Computed values

Formula & Case & Theory & Result \\
\hline
bare α-Al2O3(1-102) & etch step *OH + *OH → *O + H2O(g) (H2O forming from OH and a neighbouring OH; once the site has reacted with 2 HF), 1.22 nm² cell & r2SCAN+rVV10 & O-H distance at the transition state (a bond that the reaction forms) 1.11 Å; O-H distance at the transition state (a bond that the reaction breaks) 1.42 Å; O-Al distance at the transition state (a bond that the reaction breaks, shortest of 3) 1.87 Å; O-Al distance at the transition state (a bond that the reaction breaks, longest of 3) 2.96 Å; lower bound on the transition state's imaginary frequency 438 cm-1 \\
clean bixbyite-type In₂O₃(111) & etch step *OH + *OH → *O + H2O(g) (H2O forming from OH and a neighbouring OH; once the site has reacted with 2 HBr), 1.78 nm² cell & r2SCAN+rVV10 & O-H distance at the transition state (a bond that the reaction forms) 1.09 Å; O-H distance at the transition state (a bond that the reaction breaks) 1.45 Å; O-In distance at the transition state (a bond that the reaction breaks, shortest of 3) 2.38 Å; O-In distance at the transition state (a bond that the reaction breaks, longest of 3) 3.80 Å; lower bound on the transition state's imaginary frequency 227 cm-1 \\